DFT results

Q: What does MN12-SX give for Al4ZrGeS10 in Amm2?
A: The computed band-gap energy is 1.24 eV.